First-principles data

r2SCAN run on TiTaPt2 (P4/mmm) finished: absolute value of eQV_zz/h at the tantalum nucleus = 384 MHz, highest nuclear quadrupole resonance frequency of tantalum = 82.4 MHz, electric field gradient (EFG) V_zz at platinum nuclei = -13.8 ×10²¹ V/m², η_Q(Pt) = 0.00
r2SCAN+rVV10 run on CsAcHgS3 (P2_1/m) finished: absolute value of eQV_zz/h at the mercury nucleus = 153 MHz, highest nuclear quadrupole resonance frequency of mercury = 80.0 MHz
r2SCAN run on CrRh5Ir2 (I4/mmm) finished: absolute value of eQV_zz/h at the chromium nucleus = 0.164 MHz, highest nuclear quadrupole resonance frequency of chromium = 0.082 MHz, electric field gradient (EFG) V_zz at iridium nuclei = 1.59 ×10²¹ V/m², η_Q(Ir) = 0.00
r2SCAN run on Ba2HgF8 (Immm) finished: absolute value of eQV_zz/h at the mercury nucleus = 100 MHz, highest nuclear quadrupole resonance frequency of mercury = 50.5 MHz
r2SCAN run on CaAg2Au (P2_1/c) finished: absolute value of eQV_zz/h at the gold nucleus = 224 MHz, highest nuclear quadrupole resonance frequency of gold = 118 MHz
r2SCAN run on Ca2HgTe4O10Cl2 (P-1) finished: absolute value of eQV_zz/h at the mercury nucleus = 132 MHz, highest nuclear quadrupole resonance frequency of mercury = 65.9 MHz
r2SCAN run on CaAuCd (Pnma) finished: absolute value of eQV_zz/h at the gold nucleus = 258 MHz, highest nuclear quadrupole resonance frequency of gold = 147 MHz
r2SCAN run on TlPbIrO4 (Imma) finished: absolute value of eQV_zz/h at the iridium nucleus = 141 MHz, highest nuclear quadrupole resonance frequency of iridium = 72.7 MHz